{"compound": "RhIr2Pt6", "space_group": "Fmmm", "system": "193Ir Mössbauer spectrum", "method": "r2SCAN meta-GGA", "Mössbauer quadrupole splitting of iridium [mm/s]": -0.35, "electric field gradient (EFG) V_zz at iridium nuclei [×10²¹ V/m²]": -2.23, "(V_xx − V_yy)/V_zz at the Ir site": 0.35}
{"compound": "orthorhombic Al3Co2La", "space_group": "Cmcm, orthorhombic", "method": "r2SCAN + spin-orbit coupling", "anisotropy constant K [MJ/m³]": 0.080, "magnetocrystalline anisotropy energy [meV per magnetic atom]": 0.025}
{"compound": "Nb9O21(PO4)", "space_group": "I-4", "system": "Nb vacancy, site 8g at 0.11 0.67 -0.0, in the growth that favours it most", "method": "r2SCAN with HSE06 band edges", "remark": "By its imaginary polar vibration the perfect crystal would distort at 0 K, and these numbers are for the undistorted form", "defect formation energy at mid-gap [eV]": 6.01}
{"compound": "orthorhombic Sc2YSe", "space_group": "Cmcm, orthorhombic", "method": "r2SCAN meta-GGA", "Curie-Weiss temperature θ_CW [K]": 64}
{"compound": "α-quartz SiO2", "system": "complex formed by C replacing O and Al replacing Si", "method": "HSE06 hybrid DFT", "remark": "Al_Si–C_O(-3) is lower with its parts further apart; Al_Si–C_O(-3) may not be converged", "(2−/3−) charge transition level above the VBM [eV]": 6.47, "(2−/3−) charge transition level below the CBM [eV]": 1.34}
{"compound": "Pa-3 zinc diselenide (100) grown on F-43m silicon carbide (100)", "method": "r2SCAN+rVV10 with HSE06 band edges", "barrier height for holes going from ZnSe2 to SiC [eV]": 2.60, "barrier height for electrons going from SiC to ZnSe2 [eV]": 2.03}
{"compound": "P2_1/c Ag2SiS3(001) grown on F-43m indium antimonide (100)", "method": "r2SCAN+rVV10 with HSE06 band edges", "remark": "this method missed its lab check", "barrier height for electrons going from InSb to Ag2SiS3 [eV]": 0.74}
{"compound": "Al2BiP", "space_group": "I-42d", "method": "r2SCAN and r2SCAN+rVV10", "maximum Pockels coefficient r_max [pm/V]": 0.95, "maximum electro-optic figure of merit n³r [pm/V]": 33.2, "maximum electro-optic figure of merit n³r/ε (ε along the field) [pm/V]": 2.61}
{"compound": "HgCdS2", "space_group": "Pmn21", "method": "r2SCAN+rVV10 and r2SCAN", "polaron-renormalised hole mass [m₀]": 0.78}
{"compound": "rhombohedral NiCa4O6", "space_group": "R-3c, rhombohedral", "system": "Ni on the Ca site, on the 6a site, fractional coordinates 0, 0, 0.25", "method": "r2SCAN with HSE06 band edges", "remark": "further charges may be stable", "E_ZPL (electron capture, initial charge +1) [eV]": 1.66, "Franck–Condon shift for electron capture at charge +1 [eV]": 1.11, "mean energy of the phonons coupled to electron capture by a center of charge +1 [meV]": 40, "Huang–Rhys factor (lower bound) for electron capture in the +1 charge state": 27.6, "configuration-coordinate crossing-point barrier for electron capture by the +1 charge state [eV]": 0.07}
{"compound": "triclinic Mn2K2Br7", "space_group": "P-1, triclinic", "method": "HSE06 hybrid DFT", "computed minimum direct band gap [eV]": 0.73}
{"compound": "rhombohedral Cd2TeS", "space_group": "R3m, rhombohedral", "method": "r2SCAN+rVV10", "Cd c-axis RMS displacement at 298 K [angstrom]": 0.157, "298 K rms displacement ⟨u_⊥c²⟩^(1/2) of cadmium atoms [angstrom]": 0.156, "Te c-axis RMS displacement at 298 K [angstrom]": 0.138, "298 K rms displacement ⟨u_⊥c²⟩^(1/2) of tellurium atoms [angstrom]": 0.152, "S c-axis RMS displacement at 298 K [angstrom]": 0.140, "298 K rms displacement ⟨u_⊥c²⟩^(1/2) of sulfur atoms [angstrom]": 0.123}
{"compound": "tetragonal Al5Fe2Ta", "space_group": "I4/mmm, tetragonal", "method": "r2SCAN meta-GGA", "Curie-Weiss temperature θ_CW [K]": 44}
{"compound": "orthorhombic Fe5WTa6", "space_group": "Cmmm, orthorhombic", "method": "r2SCAN + spin-orbit coupling", "anisotropy constant K [MJ/m³]": 1.03, "magnetocrystalline anisotropy energy [meV per magnetic atom]": 0.23, "μ₀H_K [T]": 8.9}
{"compound": "orthorhombic AuLaSrSe3", "space_group": "Pnma, orthorhombic", "method": "r2SCAN+rVV10", "electric field gradient (EFG) V_zz at gold nuclei [×10²¹ V/m²]": -9.11, "(V_xx − V_yy)/V_zz at the Au site": 0.84, "Au quadrupolar coupling constant C_Q (absolute value) [MHz]": 121, "frequency of the uppermost Au NQR line [MHz]": 67.0}
{"compound": "triclinic CrHgF6", "space_group": "P-1, triclinic", "method": "r2SCAN+U", "m_e* (DOS) [m₀]": 12, "effective conduction band density of states (300 K) [per cm³]": 1e+21, "energy offset of the next same-spin conduction band [eV]": 1.82, "separation between the spin-up and spin-down conduction band minima [eV]": 1.37, "hole mass [m₀]": 3.8, "density-of-states mass m_d* for holes [m₀]": 2.7}
{"compound": "Ni4PtCu4", "space_group": "I4/mmm", "method": "r2SCAN + spin-orbit coupling", "anisotropy constant K [MJ/m³]": 1.60, "magnetocrystalline anisotropy energy [meV per magnetic atom]": 0.26}
{"compound": "Si0.25Ge0.75/Si0.875Sn0.125 on Si0.25Ge0.75(001)", "method": "HSE06 + spin-orbit coupling", "remark": "the electron barrier from the first layer into the second missed its lab check", "barrier height for holes going from Si0.25Ge0.75 to Si0.875Sn0.125 [eV]": 0.302, "computed band gap E_g of Si0.875Sn0.125 [eV]": 0.860}
{"compound": "La4YN5", "space_group": "I4", "method": "HSE06 + spin-orbit coupling", "Seebeck coefficient S of the undoped material at 600 K [μV/K]": -322, "Seebeck coefficient S of the undoped material at 900 K [μV/K]": -252}
{"compound": "hexagonal Ni3CoNb2", "space_group": "P6_3/mmc, hexagonal", "method": "r2SCAN + spin-orbit coupling", "Nb orbital moment for magnetization along the c axis [μ_B]": 0.005, "Ni orbital moment for magnetization along the c axis [μ_B]": 0.016, "orbital magnetic moment of niobium with spins along the a axis [μ_B]": 0.007}
{"compound": "cubic PtMgRa2O6", "space_group": "Fm-3m, cubic", "method": "r2SCAN meta-GGA", "spin-wave exchange stiffness D [meV Å²]": 402, "exchange stiffness coefficient [pJ/m]": 2.3}
{"compound": "hexagonal HfAg2F6", "space_group": "P-62m, hexagonal", "system": "Ta replacing Hf, at the defect's most favorable μ limit", "method": "r2SCAN with HSE06 band edges", "remark": "further charges may be stable", "defect formation energy at mid-gap [eV]": 1.48}
{"compound": "tetragonal Ni3CoLa2As4", "space_group": "P-4m2, tetragonal", "method": "r2SCAN + spin-orbit coupling", "anisotropy constant K [MJ/m³]": 0.060, "magnetocrystalline anisotropy energy [meV per magnetic atom]": 0.064}
{"compound": "cubic Sn4Zn3BaO12", "space_group": "Im-3, cubic", "system": "Sb replacing Sn, at the defect's most favorable μ limit", "method": "r2SCAN with HSE06 band edges", "remark": "further charges may be stable", "defect formation energy at mid-gap [eV]": -1.17}